Simulation summary

compound & space group & functional & R(450 nm) [%] & R(550 nm) [%] & R(633 nm) [%] & R(650 nm) [%] \\
\hline
Nb4AuC2As & P-6m2 & r2SCAN & 51 & 49 & 55 & 57 \\
TaV5Mo4 & P4/mmm & r2SCAN & 56 & 59 & 59 & 59 \\
Y3Al2Ge4 & P-1 & r2SCAN & 53 & 56 & 56 & 56 \\
Mo3Ga8 & C2/m & r2SCAN & 53 & 52 & 50 & 50 \\